crystal; space group; theory; result
Na5MnS4; Pmmn; r²SCAN; "field gradient Vzz (Mn) -0.80 ×10²¹ V/m²; field gradient's asymmetry (Mn) 0.64; quadrupole coupling size (Mn) 6.40 MHz; highest NQR line (Mn) 1.80 MHz"
Ti2Cr3Co; R-3m; r²SCAN; "interband ε2 (3 eV) 21; interband ε2 (5 eV) 9.9"
FePtO2; R-3m; r2SCAN+U; "log moment slope with log volume 0.14; hydrostatic bulk modulus 186 GPa"
PaPo2; Immm; r2SCAN+rVV10; resistivity times mean free path along worst axis 917 ×10⁻¹⁶ Ω m²
Sn2SbSe4; Fdd2; r2SCAN+rVV10; states at Fermi level with spin-orbit coupling 0.23 per eV per atom
Cs2NaHoI6; I4/m; r2SCAN+rVV10 shifted to the HSE06 gap; "refractive index at long wavelengths 1.90; electronic permittivity 3.61; refractive index at 589 nm 1.96; birefringence at long wavelengths 0.005; birefringence at 589 nm 0.005; Abbe number 21"
Ca2Rh4CuAs3; P-4m2; r²SCAN; "shear modulus 36.2 GPa; Young's modulus 99.6 GPa; Poisson ratio 0.38; density 7.45 g/cm³; hydrostatic bulk modulus 132 GPa; universal anisotropy index 0.21"
LaNi3Pd2; P6/mmm; r²SCAN; "mean Bader basin volume (La) 19.9 Å³; mean Bader basin volume (Ni) 14.0 Å³; mean Bader basin volume (Pd) 16.9 Å³"
C8H16Cl2N4O2; P21; r2SCAN+rVV10; "energy above hull 264 meV/atom; cohesive energy 4.23 eV/atom; density 1.57 g/cm³"
Sr2TaO3N; Immm; r2SCAN with spin–orbit coupling; "valence spin splitting 0.00 meV; valence spin splitting coefficient α 0.00 eV Å; conduction spin splitting 0.00 meV; conduction spin splitting coefficient α 0.00 eV Å"
AgCuP2S6; C2/c; r²SCAN; formation energy -0.19 eV/atom
Y4GaSnO; Cmcm; r²SCAN; formation energy -1.39 eV/atom
AgVF6; R-3m; HSE; "computed least direct gap 3.00 eV; computed band gap with spin-orbit coupling 2.78 eV; computed least direct gap with spin-orbit coupling 2.80 eV"
CaPdSb; P-6m2; r²SCAN; "mean Bader charge (Ca) 1.42 e; mean Bader charge (Pd) -0.81 e; mean Bader charge (Sb) -0.61 e"
ZrTiCSb; P-6m2; r²SCAN; states at the Fermi level 0.57 per eV per atom
Sc4GeBiSe2; P2/m; r²SCAN; "mean Bader charge (Sc) 1.60 e; mean Bader charge (Ge) -1.94 e; mean Bader charge (Bi) -1.52 e; mean Bader charge (Se) -1.47 e"